r2SCAN run on YAs on InAs(001) finished: interface energy = 0.926 J/m²